Computed values

N on P's site next to a vacancy of In in zinc-blende InP (space group F-43m) (charge -3, atom: In with 1 N at 2.12 Å and 3 P at 2.61 to 2.62 Å, 2.1 Å from the defect) was studied in r²SCAN, where its ground-state q_Bader(In) equals 1.00 e and its shift in the QTAIM atomic charge of In from its value in the defect-free crystal equals 0.18 e.
An In atom (in CH3In; bonded to C, and to C and Si of the surface) of reacted InMe3 (split into CH3In (on C and Si), CH3 (on Si) and CH3 (on C)) on bare 4H-SiC(11-20) (coverage 0.93 per nm²) was studied in r2SCAN on r2SCAN+rVV10 geometries (remark: other products may be lower), where its ground-state partial charge on In from Bader analysis equals 0.88 e, its Bader atomic charge q(In) in the core-hole final state, hole charge counted equals 1.04 e and its extra electrons in the adsorbate's Bader volumes with the core hole relative to the ground state (overestimate of charge transfer) equals 0.62.